Computed values

Formula, Space group, Method, net magnetic moment μ [μB per atom]
cubic strontium thorate, -, r²SCAN+rVV10, 0.00
titanium pyroarsenate, C2, r²SCAN+D4, 0.00